Calculated properties

CaO7Si2Ti (C2, monoclinic) was studied in HSE06 hybrid DFT, where its high-frequency dielectric constant equals 3.41, its refractive index equals 1.85, its refractive index anisotropy (Δn) equals 0.043, its sub-bandgap reflectance equals 0.089 and its optical polarizability equals 13.4 Å³ per formula unit.
Ag7Zr6F31 (R-3) was studied in r2SCAN meta-GGA (remark: has imaginary modes), where its high-frequency dielectric constant equals 2.93, its refractive index equals 1.71, its refractive index anisotropy (Δn) equals 0.011, its sub-bandgap reflectance equals 0.069, its optical polarizability equals 51.2 Å³ per formula unit and its largest ωLO among the polar modes equals 597 cm-1.